Q: What does PBEsol ΔSCF on r2SCAN+rVV10 geometries give for a surface Zr atom (bonded to 7 O, and to F of the adsorbate; 1.7 Å below the adsorbate-free surface's top heavy atom) beside intact adsorbed BF3 on hydroxylated ($\bar{1}$11) face of monoclinic-phase ZrO$_{2}$ bearing 4.5 bridging OH groups per square nanometer (0.75 nm⁻² coverage) (remark: its lab check passed, but had no case like this; a bond of the surface opens; less sure for a transition metal in a compound)?
A: The Zr 3d5/2 CLS relative to the substrate component is 0.31 eV.

Q: What does RPBE ΔSCF on r2SCAN+rVV10 geometries give for a Zr atom (bonded to 4 N, and to Si of the surface) of intact adsorbed Zr(NMe2)4 on bare C54-TiSi2(001) (coverage 0.64 per nm²) (remark: not checked against measurements; the thin slab distorts; the surface is metastable, as it has a lower form; a bond of the surface opens; less sure for a transition metal in a compound)?
A: The core-level Zr 3d5/2 binding-energy shift (relative to Zr bonded to 4 N in gaseous Zr(NMe2)4, after adding the adsorbate-free surface's work function) is -1.00 eV.